Compound  Symmetry  System  Functional  Remark  Result
LiMnBO3  P-6  Zn substituting for Li, 1 in 6  PBEsol+DMFT  not the ground state  largest long-lived d-shell local moment in the paramagnetic state 4.856 μB; largest unscreened (instantaneous) d-shell local moment 4.870 μB
In2PdSc(001) surface  No. 63  3.6 Å thick film  PBEsol+DMFT  -  largest long-lived d-shell local moment in the paramagnetic state 0.008 μB; largest unscreened (instantaneous) d-shell local moment 0.685 μB; quasiparticle mass renormalization 1.003